Within r²SCAN+U, rhombohedral NaMnAlO$_3$ (sodium manganese aluminum oxide) [R3m] is found to have a formation energy of -2.49 eV per atom.

monoclinic TiTaO$_4$ (titanium tantalum oxide) [P2$_1$/c] was studied in r²SCAN+U, where its formation energy equals -3.21 eV per atom.

CrV2O3F3 [Pmn21] was studied in r²SCAN+U, where its formation energy equals -2.78 eV per atom.

Within DFT (r2SCAN), Li4Ga3AlGe4 [P-4m2] is found to have a formation energy of -0.34 eV per atom.